We ran HSE on Zn5NiO6 (C2/m) (+4.5% shear strain between [100] and [010]) and found that its net magnetic moment is 0.17 μB/atom.
We ran r²SCAN on the iron ruthenium rhodium germanide FeRuRhGe (F-43m, no. 216) and found that its net magnetic moment is 1.16 μB/atom.
When Hf4VS6Se4 (P3m1, no. 156) is calculated with PBEsol+SOC, the net magnetic moment is 0.07 μB/atom.
We ran HSE03 on Ir2Cu2Ni intermetallic (R-3m, no. 166) (fixed Ir2Cu2Pd cell) and found that its net magnetic moment is 0.17 μB/atom.
We ran optB88-vdW on L21 Co2FeAl and found that its net magnetic moment is 1.23 μB/atom. When it is measured, the saturation moment per atom is 1.24 μB (bulk).
When Ba2NiTeO6 (Fm-3m, no. 225) is calculated with DFT-LDA (remark: not the ground state), the net magnetic moment is 0.20 μB/atom.
We ran TASK on A-Gd2O3 ((10-10) plane strained biaxially by -2.4%) and found that its net magnetic moment is 2.80 μB/atom.
We ran r²SCAN on the barium iridium hydride BaIrH6 (R-3m, no. 166) and found that its net magnetic moment is 0.12 μB/atom.